DFT results

Crystal, Space group, Functional, Remark, "E_mix (ref. Ni5PbAs and Ni5SiAs, both P4/mmm) [meV atom⁻¹]"
Ni10PbSiAs2, I4/mmm, r²SCAN+rVV10, doubtful: the cell and its end members may not have kept one structure, 23.04